{"formula": "hexagonal C(0001)/AgCd2GaS4(100) Schottky contact", "xc": "r²SCAN+rVV10 with HSE06 band edges", "remark": "this method failed a lab check: a barrier's change between two metals on one substrate", "n-type Schottky barrier height [eV]": 0.39, "p-type Schottky barrier height [eV]": 1.84}
{"formula": "PdCoO2 on diamond(111)", "xc": "r²SCAN with HSE06 band edges", "remark": "this method failed its lab check", "n-type Schottky barrier height [eV]": 3.42, "p-type Schottky barrier height [eV]": 1.87}
{"formula": "Sc on GaAs(110)", "xc": "r²SCAN with HSE06 band edges", "remark": "this method failed a lab check: a barrier's change between two contacts on one III–V crystal; this method failed a lab check: a barrier's change between two nitrides or other such compounds on Si or Ge", "n-type Schottky barrier height [eV]": 0.38, "p-type Schottky barrier height [eV]": 0.84, "observed": "Sc on GaAs: Schottky barrier for electrons 0.71 eV (film, 1e+16 carriers per cm³, MOCVD-grown GaAs, metal deposited in UHV, I-V)"}
{"formula": "Cu2SnTe3(010)/Ca2Ta2O7(110) Schottky contact", "xc": "r²SCAN+rVV10 with HSE06 band edges", "remark": "this method failed a lab check: a barrier's change between two metals on one substrate", "n-type Schottky barrier height [eV]": 1.80, "p-type Schottky barrier height [eV]": 1.91}
{"formula": "Mo2C(111)/As2Te3(201) Schottky contact", "xc": "r²SCAN+rVV10 with HSE06 band edges", "remark": "this method failed a lab check: a barrier's change between two metals on one substrate", "n-type Schottky barrier height [eV]": 0.46, "p-type Schottky barrier height [eV]": 0.20}
{"formula": "LaPt5 on β-Ga2O3(100)", "xc": "r²SCAN with HSE06 band edges", "remark": "this method failed its lab check", "n-type Schottky barrier height [eV]": 0.41, "p-type Schottky barrier height [eV]": 3.78}
{"formula": "Os(0001)/Nb2O5(100) Schottky contact", "xc": "r²SCAN+rVV10 with HSE06 band edges", "remark": "this method failed a lab check: a barrier's change between two metals on one substrate", "n-type Schottky barrier height [eV]": 1.08, "p-type Schottky barrier height [eV]": 3.03}
{"formula": "HfB2(0001)/Mg2V2O7(001) Schottky contact", "xc": "r²SCAN+rVV10 with HSE06 band edges", "remark": "this method failed a lab check: a barrier's change between two metals on one substrate", "n-type Schottky barrier height [eV]": 0.34, "p-type Schottky barrier height [eV]": 3.88}
{"formula": "P63/mcm Y5Ge3(0001) on I-42d SiO2(101)", "xc": "r²SCAN+rVV10 with HSE06 band edges", "remark": "this method failed a lab check: a barrier's change between two metals on one substrate", "n-type Schottky barrier height [eV]": 1.32, "p-type Schottky barrier height [eV]": 6.51}
{"formula": "TaO2(100)/AlF3(01-12) Schottky contact", "xc": "r²SCAN+rVV10 with HSE06 band edges", "remark": "this method failed a lab check: a barrier's change between two metals on one substrate", "n-type Schottky barrier height [eV]": 3.99, "p-type Schottky barrier height [eV]": 6.76}
{"formula": "ScGa2 on GaN(10-10)", "xc": "r²SCAN with HSE06 band edges", "remark": "this method failed its lab check", "n-type Schottky barrier height [eV]": 0.81, "p-type Schottky barrier height [eV]": 2.34}
{"formula": "VSb2 on SiGe(001)", "xc": "r²SCAN with HSE06 band edges", "remark": "this method failed its lab check", "n-type Schottky barrier height [eV]": 0.78, "p-type Schottky barrier height [eV]": 0.26}
{"formula": "monolayer InSe on TiS2", "xc": "r²SCAN+rVV10 with HSE06 band edges", "remark": "this method failed a lab check: a barrier's change between two contacts, against spectra", "n-type Schottky barrier height [eV]": 1.711, "p-type Schottky barrier height [eV]": 0.701}
{"formula": "Ta2Co on β-Ga2O3(001)", "xc": "r²SCAN with HSE06 band edges", "remark": "this method failed its lab check", "n-type Schottky barrier height [eV]": -0.02, "p-type Schottky barrier height [eV]": 4.20}
{"formula": "NiBi2 on InAlAs2(001)", "xc": "r²SCAN with HSE06 band edges", "remark": "this method failed its lab check", "n-type Schottky barrier height [eV]": 0.55, "p-type Schottky barrier height [eV]": 0.81}
{"formula": "IrTe2 on Si(110)", "xc": "r²SCAN with HSE06 band edges", "remark": "this method failed its lab check", "n-type Schottky barrier height [eV]": 0.80, "p-type Schottky barrier height [eV]": 0.32}